Computed values

crystal, case, functional, Bader charge of the reacting Mo atom at the transition state [e], Bader charge of the reacting O atom at the transition state [e], Bader charge of the reacting Hf atom at the transition state [e], Bader charge of the reacting N atom at the transition state [e]
bare molybdenum(110), "reaction [C2H3O]* + Hf(NMe2)4 → NMe2* + [C2H3O]Hf(NMe2)3* (Hf(NMe2)4 = tetrakis(dimethylamido)hafnium) at a full inhibitor layer of acetic acid (bound by AcOH → C2H3O* + O* + ½ H2; 3.9 per nm²), supercell area of 1.54 nm²", r²SCAN+rVV10, 0.83, -1.19, 2.48, -1.17